ordered YSe0.5S0.5 [R-3m] was studied in DFT-r2SCAN, where its mean atomic volume equals 22.6 A^3/atom.
Within DFT-r2SCAN, NiRh4Pd [P4/mmm] is found to have a CIE L* of 90, an a* value of 0.00, a CIELAB b* of 2 and a C*_ab of 2.
CoGa2S4 (cobalt gallium sulfide) [I-42m] was studied in DFT-r2SCAN, where its energy above the convex hull equals 6 meV/atom, its crystal binding energy relative to isolated atoms equals 3.91 eV/atom and its density equals 3.77 g/cm3.
BaPt2P2 [I4/mmm] was studied in DFT-r2SCAN, where its CIE L* equals 76, its a* value equals -1, its CIELAB b* equals 8 and its C*_ab equals 8.
HOSeY [P21/m] was studied in DFT-r2SCAN, where its m_e*[010] equals 0.90 m0, its electron effective mass perpendicular to the ab plane equals 1.2 m0 and its electron effective mass m_e* along the a direction equals 1.4 m0.
the Ti-V-Cr-Fe compound TiVCrFe [P4mm] was studied in DFT-r2SCAN, where its ε′(633 nm) equals 6.6 and its ε″(633 nm) equals 23.
TlPaBr6 (thallium protactinium bromide) [R-3] was studied in r2SCAN+rVV10, where its effective mass of holes in the a–b plane equals 3.3 m0 and its c-axis hole mass m_h,c equals 1.9 m0.
BaCuP (barium copper phosphide) [P-6m2] was studied in DFT-r2SCAN, where its modulus of elasticity in shear equals 41.5 GPa, its Young's modulus (Y) equals 102 GPa, its Poisson ratio (ν) equals 0.23, its density equals 5.53 g/cm3, its hydrostatic bulk modulus equals 63.4 GPa and its universal elastic anisotropy index equals 0.11.